Computed values

free-standing ZrO2 slab (parent phase: polar orthorhombic Pca21, orientation: (001), cation layers: 6), polar along c, 1×2 in-plane supercell, 2 ion pairs adsorbed (OH⁻ on the positive side, H⁺ on the negative side), 2 substitutional dysprosium on zirconium sites and 1 oxygen vacancy per 53 Å² supercell, dopants in the cation plane nearest the negative polar surface / PBEsol on r²SCAN+rVV10 geometries (remark: not checked against measurements; sensitive to the arrangement of H) / doping-induced change in the vacuum level difference (positive polar surface minus negative polar surface): -0.19 eV
free-standing Hf0.5Zr0.5O2 slab (parent phase: monoclinic P21/c, orientation: (-111), cation layers: 6), Hf and Zr in alternate planes, with 2 H2O taken up on each face, doped with 2 N for O and 1 O vacancy per 44 Å² cell, dopants in the middle layers / r²SCAN+rVV10 (remark: not checked against measurements; sensitive to the arrangement of H; its sign can depend on which middle layer the dopants took) / doping-induced change in the work function difference between faces (initially higher vacuum-level face minus initially lower): 0.26 eV
free-standing ZrO2 slab (parent phase: polar orthorhombic Pca21, orientation: (001), cation layers: 6), polar axis [001], 1×2 slab with 2 OH⁻ added to the positively poled face and 2 H⁺ to the negatively poled face, 2 Zr replaced by Ga and 1 O removed per 53 Å² cell, Ga in the outermost cation layer of the positively poled face / PBEsol on r²SCAN+rVV10 geometries (remark: not checked against measurements; includes a lasting rearrangement of the host; sensitive to the arrangement of H) / doping-induced change in the vacuum level difference (positive polar surface minus negative polar surface): -0.27 eV
free-standing HfO2 slab (parent phase: monoclinic P21/c, orientation: (-111), cation layers: 6), 2 H2O adsorbed per face, 2 Al for Hf and 1 O vacancy per 44 Å² cell, dopants in the second cation layer / LDA on r²SCAN+rVV10 geometries (remark: not checked against measurements; sensitive to the arrangement of H) / vacuum-level step change ΔΔE_vac (doped minus undoped, dopant side minus opposite side): -0.37 eV
free-standing ZrO2 slab (parent phase: polar orthorhombic Pca21, orientation: (111), cation layers: 6), c-polarized, +P face with 1 extra OH⁻ and −P face with 1 extra H⁺, doped 2 La for Zr with 1 O vacancy per 46 Å² cell, dopants at the −P surface / r²SCAN+rVV10 (remark: not checked against measurements; includes a lasting rearrangement of the host; sensitive to the arrangement of H) / doping-induced change in the vacuum level difference (positive polar surface minus negative polar surface): 0.59 eV
free-standing ZrO2 slab (parent phase: monoclinic P21/c, orientation: (-111), cation layers: 6), with 2 H2O taken up on each face, doped with 1 Ge for Zr per 44 Å² cell, dopants in the second cation layer / LDA on r²SCAN+rVV10 geometries (remark: not checked against measurements; sensitive to the arrangement of H) / vacuum-level step change ΔΔE_vac (doped minus undoped, dopant side minus opposite side): 0.00 eV
free-standing (101) slab of tetragonal (P42/nmc) Hf0.5Zr0.5O2 with 6 cation layers, indexed on a 3.6 × 3.6 × 5.2 Å cell, Hf and Zr in alternate planes, with 2 H2O taken up on each face, doped with 1 Sr for Hf and 1 O vacancy per 45 Å² cell, dopants in the second cation layer at the face with the higher vacuum level before doping / r²SCAN+rVV10 (remark: not checked against measurements; includes a lasting rearrangement of the host; sensitive to the arrangement of H) / doping-induced change in the work function difference between faces (initially higher vacuum-level face minus initially lower): -1.54 eV